HZO (HfZrO4) (Pc, no. 7), H_i–Sc_Hf pair, polar orthorhombic phase, Hf and Zr in alternate (001) planes, charge +1, spin 1/2, about C1 symmetry, nucleus: Zr with 7 O at 2.02 to 2.28 Å, 2.28 Å from the atom with the most spin / PBEsol on HSE06 geometries (remark: the isotropic part is numerically unsure by about 3 MHz; the isotropic part lacks core polarization) / isotropic ⁹¹Zr HFCC: 5.70 MHz
hydroxylated (0001) face of wurtzite-phase ZnO with bridging OH at an areal density of 5.6 nm⁻², band of the torsion of OH bonded to Zn (one mode per cell) at the reacting site after the step O-H* + HfCl4 → O-HfCl3* + HCl, 1.1 nm² cell / r2SCAN+rVV10 (remark: such values missed their lab check in r2SCAN+rVV10; the slab has an unscreened polarization field; the product may have lower forms; less sure, as it couples to atoms that were held) / vibrational frequency in the harmonic approximation: 347 cm⁻¹